DFT results

When t-zirconia is calculated with DFT-PBE (remark: doubtful: it includes the strain energy of another functional's geometry), the total energy relative to the CaF₂-type structure is -31.99 meV per atom. We ran DFT-PBE on polar orthorhombic hafnium oxide in Pca2₁ and found that its total energy relative to the CaF₂-type structure is -61.69 meV per atom.